Task: estimate the PET-OMAD-S (machine-learned potential) result for InCu<sub>2</sub>Au in No. 164 (remark: without LO-TO splitting).
Answer: highest zone-center phonon 210 cm-1

Q: What does PBEsol give for SiTiN<sub>2</sub> in No. 166?
A: The elastic constant C13 is 101.4 GPa, the elastic constant C33 is 615.5 GPa, the elastic constant C44 is 233.4 GPa, the Poisson's ratio (Hill average) is 0.164, the longitudinal speed of sound in a polycrystal is 11.02 km/s and the transverse speed of sound in a polycrystal is 6.983 km/s.

Task: estimate the PBEsol result for magnesium germanium nitride (MgGeN<sub>2</sub>) in No. 156 (-0.75% biaxial strain in the (0001) plane).
Answer: transverse speed of sound in a polycrystal 4.053 km/s and elastic Debye temperature 590.2 K

Task: estimate the r2SCAN result for AlNbC in No. 129.
Answer: theoretical band gap 0.00 eV

Q: What does PBE give for zinc-blende AlP in F-43m (+2% biaxial strain in the (001) plane)?
A: The volume is 21.3 Å³/atom.

Q: What does PET-OMAD-S (machine-learned potential) give for rock-salt ScAs in Fm-3m?
A: The shear modulus (Hill average) is 51.30 GPa, the Young's modulus (Hill average) is 129.1 GPa, the elastic constant C11 is 205.3 GPa, the elastic constant C12 is 30.86 GPa, the elastic constant C44 is 35.41 GPa and the Poisson's ratio (Hill average) is 0.258.

Q: What does PBEsol give for wurtzite ZnO in P63mc (-1% biaxial strain in the (0001) plane)?
A: The strain normal to the (0001) plane is 1.005 %.

Task: estimate the LDA result for antifluorite K2Se in Fm-3m (at 2 GPa).
Answer: theoretical smallest direct gap 2.651 eV